With PBE+D3(BJ), we obtain for AsBGaN (space group #187) (fixed GaBNP cell) a mean distance to the nearest neighbour of 1.848 Å and a mean distance from the As site to its 3 nearest neighbours of 1.848 Å.